## elementary step CHCCHCHCCH* + * → CHCCHCHCC* + H* on Ru(10-11)
rev-vdW-DF2 results
transition-state C–H bond length for the bond being broken: 1.54 Å
imaginary frequency of the transition state (magnitude, rigid slab): 874 cm-1
q_Bader(ads) at the TS: -1.33 e
ZPE correction to Ea,fwd: -0.14 eV